First-principles data

r2SCAN+D3(BJ) gives orthorhombic AuAgBaF12 [#25] a formation energy of -1.60 eV atom⁻¹.

PBEsol predicts that orthorhombic Pt2Ni3Co3Fe6 [#38] has a formation energy of 0.01 eV atom⁻¹.

PBEsol predicts that tetragonal Cr8N [#136] has a formation energy of -0.10 eV atom⁻¹.

r2SCAN predicts that orthorhombic Au3Lu [#59] has a formation energy of -0.75 eV atom⁻¹.

SevenNet-0 (machine-learned potential) predicts that FePt4Pd4 [I4/mmm] has a formation energy of -0.06 eV atom⁻¹.

r2SCAN+rVV10 gives Pt4NiAl4Co [Amm2] a formation energy of -0.79 eV atom⁻¹.

HSE06 gives ZnSiO3 [R3m] a formation energy of -2.07 eV atom⁻¹. In experiments on ZnSiO3 (phase not stated), the formation enthalpy is -1260 kJ/mol (298 K).

MACE-MPA-0 (machine-learned potential) gives monoclinic Pd5Se2 [#15] a formation energy of -0.19 eV atom⁻¹.

MACE-MPA-0 (machine-learned potential) predicts that MoPt4 [I4/mmm] has a formation energy of -0.21 eV atom⁻¹.

r2SCAN+rVV10 gives cubic FeRbCs2F6 [#225] a formation energy of -2.98 eV atom⁻¹.

r2SCAN predicts that tetragonal GaAgMgCaSe4 [#82] has a formation energy of -1.12 eV atom⁻¹.

TM gives hexagonal CuAgSr [#187] (remark: doubtful: it includes the strain energy of another functional's geometry) a formation energy of 0.01 eV atom⁻¹.